DFT results

Within r2SCAN meta-GGA, a neutral Cu vacancy in BaCu3O4 (Cmmm) (site 2c at 0.5 0 0.5, Cu-rich) is found to have a formation energy E_f of 1.1 eV. Within r2SCAN meta-GGA, a neutral Zn vacancy in SrZnPF (P4/nmm) (Zn-rich) is found to have a formation energy E_f of 1.9 eV. The Vac_{Mn}^{×} defect in orthorhombic Mn2B (16f site at (0.12, 0.29, 0.12), Mn-rich conditions) was studied in r2SCAN meta-GGA, where its formation energy E_f equals 2.5 eV. Within r2SCAN meta-GGA, a neutral Y vacancy in YAlO3 (Pnma) (Y-rich) is found to have a formation energy E_f of 14.0 eV. Within r2SCAN meta-GGA, the Vac_{Si}^{×} defect in FeSi-type RuSi (#198) (in the silicon-rich limit) is found to have a formation energy E_f of 3.0 eV. Within r²SCAN+rVV10, the Vac_{Bi}^{×} defect in CsPd2Bi2 (#12) (in the bismuth-rich limit) is found to have a formation energy E_f of 1.7 eV. Within r2SCAN meta-GGA, the Vac_{S}^{×} defect in ZnNiCr4S8 (#216) (Wyckoff position 16e at (0.87, 0.87, 0.87), S-rich limit) is found to have a formation energy E_f of 3.0 eV. A neutral Se vacancy in orthorhombic PdSe2 (Pbca) (Se-rich) was studied in r²SCAN+rVV10, where its formation energy E_f equals 2.1 eV.